DFT results

When Pd$_{2}$PtCu$_{5}$ (space group I4/mmm) is calculated with DFT (r2SCAN), the Fermi-level DOS projected onto Pd 4d orbitals (per eV per Pd atom) is 0.18, the Fermi-level DOS projected onto Pt 5d orbitals (per eV per Pt atom) is 0.24 and the Fermi-level DOS projected onto Cu 3d orbitals (per eV per Cu atom) is 0.12.
We ran DFT (r2SCAN) on LaSb$_{3}$O$_{9}$ (space group Cmcm) and found that its bulk modulus B is 150 GPa.
We ran DFT (r2SCAN) on KLiU$_{2}$S$_{5}$ (space group I4/mcm) and found that its mean K Bader volume is 21.0 Å³, its mean Li Bader volume is 3.5 Å³, its mean U Bader volume is 18.9 Å³ and its mean S Bader volume is 28.5 Å³.
We ran r²SCAN shifted to the HSE06 gap on Li2PtF6 (space group P42/mnm) and found that its photon energy hν at the 1 per micron onset of direct absorption is 5.01 eV, its theoretical offset of the absorption onset above the band gap is 0.21 eV, its photon energy hν at the 10 per micron onset of direct absorption is 5.26 eV, its direct-transition absorption coefficient α(589 nm) is 0.00 per μm and its ideal PCE at 0.5 μm absorber thickness (direct transitions only) is 0.0 %.